Computed values

With r²SCAN, we obtain for the point defect Hg_Hf in monoclinic HfO2 in P2_1/c, monoclinic (total spin moment of 1 μB in the -3 charge state and 0 μB in the -4 charge state, with a metastable structure in the -3 charge state) (remark: one charge is never the lowest (negative U); it has rearranged away from the named sites; the host also self-traps holes; such energies were too low in their lab check) a vertical PL energy, valence band hole captured by the defect at q = -4 of 1.82 eV and a vertical optical ionization energy, hole to the valence band, initial charge state -3 of 4.49 eV.